Computed values

DFT-r2SCAN run on Mg2Ir5GeB2 (space group P4/mbm) finished: G = 114 GPa, Young's modulus E = 296 GPa
DFT-r2SCAN run on orthorhombic Nb4O5 (space group Cmmm) finished: G = 116 GPa, Young's modulus E = 297 GPa
DFT-r2SCAN run on Cu23Ag17 (space group P1) finished: G = 30 GPa, Young's modulus E = 83 GPa